rhombohedral BSe (boron monoselenide) in R-3m, rhombohedral by r2SCAN+rVV10 -> mh (∥ ab) 1.3 mₑ, c-axis hole effective mass 0.25 mₑ
orthorhombic Na3IBr2 in Immm, orthorhombic by r2SCAN+rVV10 -> mh* along a 0.45 mₑ, hole mass along the b-axis 6.9 mₑ
orthorhombic MoCrO4 in Cmmm, orthorhombic by r2SCAN+U -> hole mass along the b-axis 1.7 mₑ, c-axis hole effective mass 2.0 mₑ, mh* along a 2.6 mₑ
orthorhombic Na2PdN4O8 in Pna2_1, orthorhombic by r2SCAN meta-GGA -> hole mass along the b-axis 8.2 mₑ, c-axis hole effective mass 19 mₑ
KIn2I3 in I4/mmm by r2SCAN+rVV10 -> mh (∥ ab) 0.26 mₑ, c-axis hole effective mass 4.4 mₑ
C11H15BF2 in P-1 by r2SCAN+rVV10 -> hole effective mass mh* at 21° from [100] 0.84 mₑ, hole effective mass along a direction 3° from [1−11] 1.6 mₑ
monoclinic Ti2LiCl6 in C2/m, monoclinic by r2SCAN+U+rVV10 -> hole mass along the b-axis 2.9 mₑ, mh* along a 9.8 mₑ
hexagonal Sr5O13As3 in P6_3/m, hexagonal by r2SCAN meta-GGA -> mh (∥ ab) 4.2 mₑ
hexagonal ThBaN2 in P6_3/mmc, hexagonal by r2SCAN meta-GGA -> mh (∥ ab) 0.79 mₑ, c-axis hole effective mass 0.72 mₑ
YInGeS4 in P21 by r2SCAN+rVV10 -> valence-band hole effective mass at an angle of 14° to c 0.35 mₑ, hole effective mass mh* at 14° from the (100) normal 1.0 mₑ, hole mass along the b-axis 3.3 mₑ
rhombohedral BiTlLiK in R3m, rhombohedral by r2SCAN+rVV10 -> mh (∥ ab) 0.57 mₑ, c-axis hole effective mass 0.25 mₑ
monoclinic LaRaF5 in C2/c, monoclinic by r2SCAN meta-GGA -> hole effective mass mh* at 21° from the (100) normal 3.1 mₑ, hole effective mass along a direction 15° from [10−1] 9.5 mₑ, hole mass along the b-axis 28 mₑ
triclinic CoC8O4F4·4H2O in P-1, triclinic by r2SCAN+U+rVV10 -> hole effective mass along a direction 13° from [11−1] 12 mₑ, hole effective mass along a direction 21° from [1−11] 36 mₑ
triclinic C32H30S2 in P-1, triclinic by r2SCAN+rVV10 -> effective hole mass mh parallel to [1−10] 2.3 mₑ, hole effective mass along a direction 17° from [11−1] 36 mₑ
orthorhombic PtF4 (platinum(IV) fluoride) in Fdd2, orthorhombic by r2SCAN meta-GGA -> hole mass along the b-axis 9.5 mₑ, mh* along a 13 mₑ, c-axis hole effective mass 15 mₑ
triclinic MgCoCl4·8H2O in P-1, triclinic by r2SCAN+U+rVV10 -> effective mass of holes at 18° to the b-axis 16 mₑ, hole effective mass along a direction 12° from [10−1] 37 mₑ